Calculated properties

We ran PBEsol on the polar o-phase of HfO2 (Pca2₁) ((101) layer biaxially strained by -1%) (remark: not checked against measurements) and found that its cell length a is 5.227 angstrom, its cell parameter b is 4.968 angstrom and its lattice parameter c is 5.038 angstrom. We ran r2SCAN on wurtzite ZnO with Mg on 50% of the cation sites ((0001) film at -3% biaxial strain, one quasi-random Zn24Mg24O48 cell) (remark: not checked against measurements) and found that its cell length a is 3.156 angstrom and its lattice parameter c is 5.305 angstrom. We ran r2SCAN on wurtzite-type AlN with yttrium substituted on 33.3% of the cation sites ((0001)-oriented film at -3% biaxial strain, single Al32Y16N48 special quasirandom structure) (remark: not checked against measurements) and found that its cell length a is 3.250 angstrom and its lattice parameter c is 5.344 angstrom. We ran r2SCAN on Al2 Pd1 (Fm-3m) and found that its cell length a is 5.903 angstrom. We ran PBEsol on wurtzite-type GaN with gadolinium substituted on 16.7% of the cation sites ((0001)-oriented film at -1% biaxial strain, single Ga40Gd8N48 special quasirandom structure) (remark: not checked against measurements) and found that its cell length a is 3.260 angstrom and its lattice parameter c is 5.312 angstrom. When zinc blende AlN with Cr on 33.3% of the cation sites (stress-free, one quasi-random Al32Cr16N48 cell) is calculated with LDA (remark: not checked against measurements; an electronic state is unsure), the cell length a is 4.346 angstrom. When Ca/Si co-substituted wurtzite AlN with cation-site fractions of 8.33% Ca and 8.33% Si ((0001)-oriented film at -1% biaxial strain, single Al40Ca4Si4N48 special quasirandom structure) is calculated with r2SCAN+rVV10 (remark: not checked against measurements), the cell length a is 3.109 angstrom and the lattice parameter c is 5.067 angstrom. We ran r2SCAN on zeta′-Au5Sn and found that its hexagonal lattice constant a is 5.135 angstrom and its cell dimension c referred to hexagonal axes is 14.495 angstrom. We ran LDA on polar orthorhombic (Pca21) HfO2 with Gd on 6.25% of the cation sites and Ta on 6.25% of the cation sites (stress-free, one quasi-random Hf28Gd2Ta2O64 cell) (remark: not checked against measurements) and found that its cell length a is 5.193 angstrom, its cell parameter b is 4.996 angstrom and its lattice parameter c is 5.014 angstrom. We ran r2SCAN+rVV10 on wurtzite AlN with Mg on 16.7% of the cation sites and Hf on 16.7% of the cation sites ((0001) film at -1% biaxial strain, one quasi-random Al32Mg8Hf8N48 cell) (remark: not checked against measurements) and found that its cell length a is 3.203 angstrom and its lattice parameter c is 5.083 angstrom. When halite-type GaN with yttrium replacing 8.33% of the host cations (zero external stress, random alloy modelled by one Ga44Y4N48 SQS) is calculated with r2SCAN+rVV10 (remark: not checked against measurements), the cell length a is 4.282 angstrom. We ran PBEsol on Si-doped wurtzite Al0.75Sc0.25N with Si on 6.25% of cation sites and charge-compensating vacancies on 2.08% of cation sites ((0001)-oriented film at -1% biaxial strain, single Al32Sc12Si3N48 special quasirandom structure) (remark: not checked against measurements) and found that its cell length a is 3.186 angstrom and its lattice parameter c is 5.038 angstrom. We ran r2SCAN+rVV10 on Al0.75Sc0.25N:Ca,Zr (2.08 and 2.08 cat%, respectively), layered hexagonal structure with the layers fixed flat (zero external stress, random alloy modelled by one Al34Sc12ZrCaN48 SQS) (remark: not checked against measurements) and found that its cell length a is 3.417 angstrom and its lattice parameter c is 4.287 angstrom. When polar orthorhombic (Pca21) ZrO2 with uncompensated vacancies on 3.12% of the O sites ((111) film at 0% biaxial strain, Zr32O62 cell) is calculated with PBEsol (remark: not checked against measurements), the cell length a is 5.252 angstrom, the cell parameter b is 5.050 angstrom and the lattice parameter c is 5.050 angstrom. When wurtzite-type GaN with gadolinium substituted on 33.3% of the cation sites ((0001)-oriented film at -1% biaxial strain, single Ga32Gd16N48 special quasirandom structure) is calculated with r2SCAN (remark: not checked against measurements), the cell length a is 3.379 angstrom and the lattice parameter c is 5.425 angstrom. When rock salt Al0.67Sc0.33N with Ga on 16.7% of the cation sites (stress-free, one quasi-random Al24Sc16Ga8N48 cell) is calculated with LDA, the cell length a is 4.202 angstrom. When rocksalt MgO with 2 Mg replaced by Ca in a supercell of 16 formula units (one quasi-random cell, stress-free, space group Fmmm, pseudocubic axes a ≤ b ≤ c) is calculated with LDA (remark: not checked against measurements), the a-axis length is 4.244 angstrom, the unit-cell edge length b is 4.244 angstrom, the c is 4.244 angstrom, the V/Z is 19.11 Å³ and the largest absolute difference between a cell angle and 90° is 0.1 deg. When wurtzite-type Al0.75Sc0.25N with boron substituted on 8.33% of the cation sites ((0001)-oriented film at 0% biaxial strain, single Al32Sc12B4N48 special quasirandom structure) is calculated with r2SCAN+rVV10 (remark: not checked against measurements), the cell length a is 3.206 angstrom and the lattice parameter c is 4.957 angstrom. When Pca2₁ HfO2 with Sc on 12.5% and Ta on 12.5% of the cation sites (zero external stress, random alloy modelled by one Hf24Sc4Ta4O64 SQS) is calculated with LDA (remark: not checked against measurements), the cell length a is 5.163 angstrom, the cell parameter b is 4.952 angstrom and the lattice parameter c is 4.979 angstrom. When halite-type AlN with scandium replacing 37.5% of the host cations (zero external stress, random alloy modelled by one Al30Sc18N48 SQS) is calculated with r2SCAN, the cell length a is 4.239 angstrom. We ran LDA on rutile TiO2 with 1 Ti replaced by Al and 1 interstitial lithium in a supercell of 8 formula units (lowest-energy arrangement identified, zero stress, space group P1, ideal rutile cell setting with a ≤ b) (remark: not checked against measurements) and found that its a-axis length is 4.512 angstrom, its unit-cell edge length b is 4.632 angstrom, its c is 2.896 angstrom, its V/Z is 30.27 Å³ and its largest absolute difference between a cell angle and 90° is 0.3 deg. When Nb1 Rh1 (P2/m) is calculated with PBEsol (remark: the lattice has imaginary phonons at 295 K in one or more functionals), the cell length a is 4.8315 angstrom, the cell parameter along the b axis is 2.8202 angstrom and the c is 6.9709 angstrom. When Nb2C (Pnma) (axes b < c < a) is calculated with r2SCAN, the cell length a is 10.971 angstrom, the cell parameter along the b axis is 3.094 angstrom and the c is 4.975 angstrom. When layered hexagonal (held flat) Al0.67Sc0.33N with Be on 12.5% of the cation sites and compensating vacancies on 4.17% of the N sites (stress-free, one quasi-random Al26Sc16Be6N46 cell) is calculated with LDA (remark: not checked against measurements), the cell length a is 3.384 angstrom and the lattice parameter c is 4.237 angstrom. When half-Heusler MgPtSb is calculated with RPBE, the cell length a is 6.4056 angstrom. In experiments on it, a = 6.263 Å (filled zincblende type). When Lu-doped layered hexagonal GaN (16.7% of cation sites, layers held flat) (wz (0001) in-plane lattice, ε∥ = 0%, 1 SQS, Ga40Lu8N48) is calculated with PBEsol (remark: not checked against measurements), the cell length a is 3.269 angstrom and the lattice parameter c is 5.051 angstrom. We ran PBEsol on body-centered cubic K and found that its cell length a is 5.215 angstrom. As measured, K (Im-3m) has a = 5.225 Å (bcc, low temperature, samples possibly strained). When wurtzite-type AlN with boron substituted on 8.33% of the cation sites ((0001)-oriented film at +1% biaxial strain, single Al44B4N48 special quasirandom structure) is calculated with r2SCAN+rVV10 (remark: not checked against measurements), the cell length a is 3.092 angstrom and the lattice parameter c is 4.878 angstrom. We ran PBEsol on Y-doped zinc-blende AlN (25% of cations replaced) (zero external stress, random alloy modelled by one Al36Y12N48 SQS) (remark: not checked against measurements) and found that its cell length a is 4.584 angstrom. When B2 AuZn is calculated with RPBE (remark: the lattice has imaginary phonons at 295 K in one or more functionals), the cell length a is 3.2213 angstrom. When it is measured, a = 3.12 Å (B2). We ran r2SCAN on wurtzite GaN doped with Mg on 6.25% of cation sites and charge-compensated by vacancies on 2.08% of the N sites (zero external stress, random alloy modelled by one Ga45Mg3N47 SQS) (remark: not checked against measurements) and found that its cell length a is 3.203 angstrom and its lattice parameter c is 5.198 angstrom. We ran r2SCAN+rVV10 on perovskite CaHfO3 ((111) film at 0% biaxial strain, space group P21/c, pseudocubic axes a ≤ b ≤ c) (remark: not checked against measurements) and found that its a-axis length is 3.958 angstrom, its unit-cell edge length b is 3.999 angstrom, its c is 3.999 angstrom, its V/Z is 63.30 Å³, its mean bridging-anion bond angle between neighbouring octahedra is 146.5 deg and its largest absolute difference between a cell angle and 90° is 0.7 deg.